DFT results

* the gas-phase dissociative electron attachment e⁻ + GaMe(NH2)2 → GaMe(NH2)⁻ + NH2: PBE0-D3(BJ)//ωB97X-D3(BJ) (remark: not checked against measurements) thermodynamic energy threshold E_thr at 0 K 2.68 eV
* cubic BAs (F-43m), interstitial Co: r2SCAN meta-GGA QTAIM charge of the Co atom with the defect in the +1 charge state 0.45 e, QTAIM charge of the Co atom with the defect in the 0 charge state 0.24 e, QTAIM charge of the Co atom with the defect in the -1 charge state 0.06 e